Crystal  Space group  Case  Functional  Remark  Result
V₂Co₃  I4/mmm  -  r2SCAN  without LO-TO splitting  highest zone-center phonon 295 cm⁻¹
Cs₂GeCl₅I  I4mm  -  r2SCAN  -  formation energy -1.55 eV per atom
ordered Al₀.₇₅In₀.₂₅Se  Pm3̄m  -  r2SCAN  -  lowest optical phonon at the zone centre (negative if imaginary) 42.06 cm⁻¹
CoAgSn4  P4/mmm  -  HSE03  -  calculated band gap 0.00 eV
AcSeCl  F4̄3m  -  PBEsol  -  mean electronic relative permittivity 5.155; long-wavelength refractive index (mean over directions) 2.271; birefringence (extraordinary less ordinary index) 0.000
HfSnPt2Se8  P2/m  -  HSE06+D3(BJ)  -  electron effective mass 0.35 electron masses
ordered Ba₀.₅Sr₀.₅GaSi  Pmm2  -  PET-OMAD-S (machine-learned potential)  -  highest zone-centre vibration of the computed cell 354.8 cm⁻¹; energy of mixing from SrGaSi and BaGaSi in the P-6m2 structure 5.926 meV/atom
BaHfBi₂  R3̄m  -1% biaxial strain in the (0001) plane  PET-OMat-S (machine-learned potential)  -  energy relative to the unstrained cell 1.270 meV/atom; mean in-plane stress, positive in tension -0.581 GPa
CaTlSeCl  R3m  -  r2SCAN+rVV10  -  electron effective mass 1.13 electron masses
TiZrTaS₆  P3m1  -  PBEsol  -  density of states within about 0.2 eV of the Fermi level 0.347 states/eV per atom
ZrSSe  Pnma  -  r2SCAN  -  volume 21.9 Å³ per atom
Pt₃In₄  R3̄m  -  MACE-MPA-0 (machine-learned potential)  -  volume 20.0 Å³ per atom
MgGeP₂  P4̄m2  -  r2SCAN  -  volume 22.0 Å³ per atom
ordered Ga₀.₅Al₀.₅N  P4/nmm  -  SCAN  -  volume 8.8 Å³ per atom
Cu2Sb-type MnAlGe  -  +2% biaxial strain in the (110) plane  r2SCAN  -  strain normal to the (110) plane -0.625 %
Pb₂C  I4̄m2  -  MS-B86bl  -  calculated band gap 0.00 eV